At the transition-state theory on optB88-vdW//r2SCAN+rVV10 level, the reaction GaMe3 → C3H8Ga* + H* (by C-H scission, on the surface's metal atoms; GaMe3 = trimethylgallium) at a full inhibitor layer of aniline (bound by aniline → C6H6N* + ½ H2; 4.5 per nm²) on pristine (100) surface of TiN (in-plane cell area 1.78 nm², pressure of the gas 10 Pa) (remark: not checked against measurements; assumes that the H is carried off; from a constrained structure, not a true saddle; other bonds change too; with estimated vibrations) shows a base-10 logarithm of the per-site net rate in s⁻¹ at 150 °C, assuming no competing reactions of -19.8, a base-10 logarithm of the per-site net rate in s⁻¹ at 250 °C, assuming no competing reactions of -16.4 and a base-10 logarithm of the per-site net rate in s⁻¹ at 350 °C, assuming no competing reactions of -14.1.